Calculated properties

Formula, Case, Functional, Remark, Result
a bilayer of GaSe-type GaInS2 (S-In-Ga-S from the bottom) on GaSe-type GaInS2 (S-Ga-In-S from the bottom) in AbbA BccB stacking, "sites lettered from the bottom, anions in capitals", optB86b-vdW, not checked against measurements, interlayer distance between facing atomic planes 3.008 Å; electrostatic potential step Δφ across the slab (vacuum above minus below) -3.3 mV; rigid-layer shear mode frequency 14.8 cm⁻¹; interlayer breathing mode frequency in the rigid-layer approximation 28.0 cm⁻¹; electrostatic potential offset Δφ of the upper layer relative to the lower (averaged over atomic positions) -3.1 mV
bilayer of α-In2Se3-type Ga2Te3 (fourfold side down) in AbBcA BcCaB stacking, "site order: bottom to top, uppercase = anion", r²SCAN+rVV10, "rough, as the gap is nearly or fully closed; a layer's own planes slip at some shifts, so it may keep its form only by symmetry", interlayer distance between facing atomic planes 3.414 Å; rigid-layer shear mode frequency 11.7 cm⁻¹; interlayer breathing mode frequency in the rigid-layer approximation 18.3 cm⁻¹
"SnSSe (Se/Sn/S, bottom to top) atop monolayer ZrS2, AbC AcB stacking", "sites labeled bottom to top, uppercase for anions and lowercase for cations, strained to the same lattice parameter", r²SCAN+rVV10, not checked against measurements, interlayer distance between facing atomic planes 3.088 Å; electrostatic potential step Δφ across the slab (vacuum above minus below) -235.7 mV; rigid-layer shear mode frequency 17.6 cm⁻¹; interlayer breathing mode frequency in the rigid-layer approximation 34.5 cm⁻¹; areal density of electrons transferred from the bottom to the top layer -1.51 ×10¹² cm⁻²
GaSe-prototype InS (one layer) over a polar α-In2Se3-prototype In2S3 monolayer, "polar layer's dipole facing GaSe-type InS, which lies on its fourfold side, 1×1 on 1×1 cells, polar layer strained", optB86b-vdW, not checked against measurements, "interlayer distance between facing atomic planes 2.910 Å; step in the planar-averaged electrostatic potential, upper vacuum minus lower 1.436 V"
bilayer of WSiGeN4 (N-Ge-N-W-N-Si-N from the bottom) on WSi2N4 in AbBcBbA BaAcAaB stacking, "sites labeled bottom to top, uppercase for anions and lowercase for cations, strained to the same lattice parameter", rev-vdW-DF2, not checked against measurements, interlayer distance between facing atomic planes 2.858 Å; electrostatic potential step Δφ across the slab (vacuum above minus below) 612.5 mV; rigid-layer shear mode frequency 19.1 cm⁻¹; interlayer breathing mode frequency in the rigid-layer approximation 27.6 cm⁻¹
parallel CdI2-type ZnBr2-on-SnS2 bilayer in AbC AbC registry, "sites labeled bottom to top, uppercase for anions and lowercase for cations, strained to the same lattice parameter", optB86b-vdW, not checked against measurements; sensitive to the choice of valence shells, interlayer distance between facing atomic planes 3.121 Å
AbC-AbC-stacked parallel MgBr2 bilayer, "site order: bottom to top, uppercase = anion", optB86b-vdW, not checked against measurements; sensitive to the choice of valence shells, interlayer distance between facing atomic planes 3.247 Å